| formula | symmetry | system | functional | theoretical electronic band gap [eV] | observed |
|---|---|---|---|---|---|
| MgO | Fm-3m | +1.5% uniaxial strain along [111], other dimensions held | HSE06 hybrid DFT | 6.36 | unstrained MgO (Fm-3m): band gap = 7.8 eV (direct) |
| Al2InP2Sb | Cm, no. 8 | uniaxial strain ∥ [100]: +1.2% | LAK | 1.60 | - |
| Cl3IRbSTa | P1, no. 1 | - | HSE06 hybrid DFT | 2.93 | - |
| Au6CdAg | Cmmm | - | r²SCAN+D3(BJ)-ATM | 0.00 | - |
| Pt4SeS3 | I-42m | - | GGA-PBEsol | 0.38 | - |
| Al5CuTi4 | P-6m2, no. 187 | - | HSE06 hybrid DFT | 0.00 | - |
| MgPb2S3 | P-3m1, no. 164 | - | HSE06 hybrid DFT | 0.95 | - |
| chromium disilicide (CrSi2) | Fddd, no. 70 | - | PBEsol+DMFT | 0.00 | CrSi2 (P6222): band gap = 0.36 eV (single crystal, indirect, optical) |
| YInSc2B2N6 | Cm | - | r2SCAN meta-GGA | 0.90 | - |
| AgBHg2S4 | Pmn21, no. 31 | - | B3PW91 | 2.01 | - |
| AgGaMg2Se4 | I-42m, no. 121 | sheared by +3.38% between the [100] and [001] axes | HSE06 hybrid DFT | 2.43 | - |
| Bi2O7Sc2Sr | R32, no. 155 | - | r²SCAN+D3(BJ) | 3.91 | - |
| Lu2O2Te | P-3m1, no. 164 | biaxial ε∥ = +0.5%, (10-10) plane | SCAN+rVV10 | 0.42 | - |
| I6K2TlY | R3, no. 146 | - | r²SCAN+D3(BJ)-ATM | 3.40 | - |
| Br6CsIn2La | R3, no. 146 | - | WC | 2.56 | - |
| KNaZn2P2 | P4mm | - | RS-DDH | 1.60 | - |